Simulation summary

r2SCAN+rVV10 run on free-standing (01-11) film of 4 cation layers cut from hexagonal (P-3m1) La2O3, indices based on a 3.9 × 3.9 × 6.1 Å unit cell, bare surfaces (remark: not checked against measurements) finished: effective coordination number (ECoN) of cation layer 1, counted from the surface (average of the two surfaces) = 5.0, effective coordination number (ECoN) of cation layer 2, counted from the surface (average of the two surfaces) = 5.9
LAK on r2SCAN geometries run on a-In-Ga-O (cation ratio In:Ga = 2:1), O atom (bonded to 1 In and 3 Ga; 3.90 Å from the defect) at an O vacancy (charge 0; the missing O was bonded to 3 In and 1 Ga; nearest metals In at 1.7 Å, In at 2.0 Å, Ga at 2.2 Å, In at 2.7 Å and Ga at 3.3 Å) (remark: such values missed their lab check; a learned potential made the glass; includes a lasting rearrangement of the glass) finished: ¹⁷O quadrupolar coupling constant C_Q = -2.21 MHz
PBEsol ΔSCF on r2SCAN geometries run on m-HfO2, interstitial Ta atom, charge +1, atom: Hf with 7 O at 2.05 to 2.32 Å and 1 Ta at 2.57 Å, 2.6 Å from the defect (remark: such values missed their lab check, which had only other elements; the frozen core may make Hf's shifts 10 to 20% too large; less sure, as charge may have moved towards the hole) finished: Hf 4f binding energy shift with respect to the pristine bulk = -1.14 eV
PBEsol ΔSCF on r2SCAN+rVV10 geometries run on hydroxylated α-Al2O3(0001), with 15.3 bridging OH per nm², surface O atom (bonded to H and 2 Al, and to Mo of the adsorbate; donating 2 H bonds to O; level with the adsorbate-free surface's top heavy atom; one of 2 alike) beside the adsorbed product of the step O-H* + MoOCl4 → O-MoOCl3* + HCl, coverage 0.73 per nm² (remark: its lab check passed, but had no case like this; the product may have lower forms) finished: O 1s BE (vs. E_vac of the adsorbate-free surface, one-point calibration to experiment) = 535.94 eV, ΔEB(O 1s) relative to the substrate line = 1.60 eV
LDA run on perovskite polymorph of LaLuO3, (001) epilayer, biaxial strain +1%, SG P21/m, pseudocubic a ≤ b, single domain, T = 0 K, const. strain (remark: not checked against measurements) finished: effective out-of-plane k value over ±1 MV/cm = 26.1, P_ind normal to the film (E = 1 MV/cm) = 2.22 μC/cm², stored energy density at an out-of-plane field of 1 MV/cm = 1.12 J/cm³
harmonic transition-state theory on RPBE//rev-vdW-DF2 run on the reaction IrCl3* + Si* → IrCl2* + SiCl* on Ir(111) (remark: a bond is so stretched that an adsorbate may be little more than its pieces; the barrier may be too low, as DFT didn't follow the whole path) finished: base-10 logarithm of the per-site reverse rate constant in s⁻¹ at 300 °C and unit coverages = 0.7
ωB97M-V//ωB97X-D3(BJ) run on gas-phase dissociation 1-C4H8⁺ → CH3CH2CHCH⁺ (rearranged) + H, parent molecule: 1-butene (remark: not checked against measurements) finished: dissociation energy at 0 K = 2.47 eV
PBE0-D3(BJ)//ωB97X-D3(BJ) run on gas-phase dissociative electron attachment e⁻ + BMe2(iPr) → BMe2⁻ + iPr (remark: not checked against measurements) finished: thermochemical threshold at 0 K = 3.99 eV
PBE0-D3(BJ)//ωB97X-D3(BJ) run on pre-reactive complex of the abstraction In(CH3)3 + H → In(CH2)(CH3)2 + H2 in the gas phase, total electron spin 1/2 (remark: not checked against measurements) finished: ΔH(298 K) relative to separated reactants = -48.3 kJ mol⁻¹
r²SCAN run on ordinary bond between two As atoms in the near-interface region of Al2O3 on (001)-oriented, As-terminated In0.5Ga0.5As, 1.2 Å into the In0.5Ga0.5As from interface 1, the upper As-terminated (001) face of In0.5Ga0.5As against Al2O3, total charge 0, reaction: among the atoms of As-As + H2O, a step that breaks As-Al and O-H and forms As-H (remark: one path at one site in one model; not checked against measurements) finished: reaction energy = -0.57 eV
r2SCAN-D4//rev-vdW-DF2 run on solid Cu(C5H2F7N2)2 (C5H2F7N2 has SMILES N=C(C(F)=C([NH-])C(F)(F)F)C(F)(F)F), P21/c molecular crystal with 4 formula units in the primitive unit cell (remark: the same calculation in rev-vdW-DF2 missed its lab check on differences between like compounds) finished: energy of sublimation in the static-lattice approximation = 122.8 kJ mol⁻¹, molar enthalpy of sublimation at T = 298 K, taken as the electronic sublimation energy minus 2RT = 117.9 kJ mol⁻¹, D4 dispersion contribution to the static sublimation energy = 70.3 kJ mol⁻¹
HISS run on fluorine incorporated in place of oxygen in an amorphous oxide of In, Ga and Zn in the atomic ratio 1:1:4, O site originally coordinated by two Zn at 1.97 and 1.97 Å and two In at 2.08 and 2.48 Å (remark: a learned potential made the glass; not checked against measurements; one site in one model) finished: energy of the oxygen vacancy filling reaction with half a molecule of F2 (defect charge 0 unfilled and +1 filled, Fermi level at the conduction band minimum, negative if favoured) = -4.04 eV, energy of the oxygen vacancy filling reaction with half a molecule of F2 (defect charge +2 unfilled and +1 filled, Fermi level at the conduction band minimum, negative if favoured) = -5.02 eV
GGA-PBEsol run on hydrogen-terminated silicon (100)-(2×1) with one hydrogen atom at each end of every dimer, band of the umbrella of CH3 bonded to N (4 modes per cell) at the reacting site after the step Si-H* + HfCp(NMe2)3 → Si-Hf(C5H5)(NMe2)2* + HNMe2, 1.2 nm² surface cell (remark: not checked against measurements; the product may have lower forms; rough, from few k-points) finished: IIR per cell (in-plane, x + y) = 34 km/mol
r2SCAN+rVV10 run on CH3 on clean Rh(111), non-dissociative adsorption, θ = 1.01 nm⁻² (remark: this method missed its lab check) finished: adsorption energy (negative if bound) = -2.11 eV
RPBE//rev-vdW-DF2 run on SiCl adsorbed on Ru/Si-terminated CsCl-type RuSi(110), supercell area of 0.97 nm² (remark: not checked against measurements) finished: coverage-dependent average formation energy per adsorbate, θ = 9.3 nm⁻², relative to SiH4, HCl and H2 in the gas phase = -0.48 eV, coverage-dependent average formation energy per adsorbate, θ = 10.3 nm⁻², relative to SiH4, HCl and H2 in the gas phase = -0.29 eV
LAK + a wind-force scattering model run on Ru (P63/mmc), jump of one solute Hf atom into a neighboring Ru vacancy, 2.7 Å jump with fractional vector 1, 1, 0 (remark: the same calculation in r2SCAN missed its lab check; its sign is often wrong in transition metals) finished: wind effective charge–resistivity product K for current along the hop direction (negative if the atom is pushed with the electrons) = 68 μΩ·cm
GGA-PBEsol run on cubic Nb (Im-3m, No. 229), [1-11] step on the (110) surface, unreconstructed monatomic step, vicinal (6 5 -1) surface, terrace width 14.8 Å, Nb atom with coordination number 8 (cutoff 3.41 Å) finished: displacement Δz from the ideal bulk site along the outward normal of the vicinal surface = -0.23 Å, mean bond strain with respect to the bulk crystal = -3.2 %, occupied d-band center relative to the Fermi level = -1.46 eV
GGA-PBEsol run on polar orthorhombic (Pca21) Hf0.5Zr0.5O2 with Er on 12.5% of the cation sites and compensating vacancies on 3.12% of the O sites, zero stress, single Hf14Zr14Er4O62 SQS, homogeneous polarization switching via Pbcm, O ions crossing the cation planes (remark: not checked against measurements) finished: polarization switching barrier = 164.8 meV per formula unit, energy of the switched state referenced to the as-built state, dopants staying on the same sites = 19.4 meV per formula unit, c-axis spontaneous polarization, half the polarization change on switching = 70.3 μC/cm²
optB88-vdW//rev-vdW-DF2 run on the reaction Al(Cp)* → Al* + (Cp)* on Al-terminated RuAl(100) (remark: this method puts whole depositions too far uphill) finished: ΔE_rxn (species adsorbed separately) = -0.34 eV
HSE06 ΔSCF on r2SCAN geometries run on amorphous phase of InGaZnO4 (270 K/ps quench), metal atom (of those within 4 Å) whose 1s level changes most at interstitial H (charge +1) (remark: not checked against measurements; a learned potential made the glass; some sites include a lasting rearrangement of the glass) finished: 1σ of the Ga 2p CLS (N = 12 sites with Ga as that atom) = 0.23 eV, 1σ of the In 3d CLS (N = 8 sites with In as that atom) = 0.28 eV, 1σ of the Zn 2p CLS (N = 12 sites with Zn as that atom) = 0.31 eV
r2SCAN+rVV10 run on hexafluoroacetylacetone (enol) adsorbed on 4H-SiC(0001), with one H on each top Si atom, non-dissociative adsorption, θ = 1.02 nm⁻² (remark: not checked against measurements) finished: adsorption energy (negative if bound) = -0.44 eV
r2SCAN+rVV10//rev-vdW-DF2 run on the reaction Ni(CH3CH(CH3)NCHCHNC(CH3)CH3)* → Ni* + CH3CH(CH3)NCHCHNC(CH3)CH3* on Al/Ni-terminated NiAl(110) (remark: the same calculation in rev-vdW-DF2 missed its lab check; an earlier saddle may be higher; the saddle is mainly another motion than the bond's breaking) finished: activation barrier relative to the adsorbed reactant = 0.54 eV
r2SCAN on r2SCAN+rVV10 geometries run on Si22C22O33H66 model of organosilicate glass (SiCOH) with a methyl-to-silicon ratio of 1, reaction Si-CH3 + H2 → Si-H + CH4 of one molecule with one Si-CH3 bond, for one 1.85 Å Si–C bond selected for low product energy, attacked Si coordinated by 3 O and 1 C, leaving C by 3 H and 1 Si, at 110°, 110° and 113° to the breaking bond (remark: barely checked against measurements; the glass is a bond-switching model; other bonds change too; probably about 0.2 eV too low, to judge by coupled cluster on molecules) finished: energy of the transition state with respect to the separated reactants (free molecule and glass) = 3.16 eV, transition-state energy above the molecule's lowest state beside the bond = 3.04 eV
RPBE run on tetragonal MoSi2 (molybdenum silicide) (I4/mmm, No. 139), C11b, [100](001) shear, all other σij = 0 (remark: the same calculation in r2SCAN missed its lab check) finished: ideal shear strength (ISS) taken as the first peak in true stress = 33.0 GPa